PET-OMat-S (machine-learned potential) gives TaTi₃Li₂O₈ (space group P4₃32) a longitudinal wave velocity of the polycrystalline aggregate of 5.995 km s⁻¹, a polycrystalline shear wave velocity of 3.189 km s⁻¹ and a Debye temperature from elastic wave velocities of 475.0 K.
MACE-MPA-0 (machine-learned potential) gives A15 SnMo₃ a longitudinal wave velocity of the polycrystalline aggregate of 6.377 km s⁻¹, a polycrystalline shear wave velocity of 3.264 km s⁻¹ and a Debye temperature from elastic wave velocities of 426.6 K.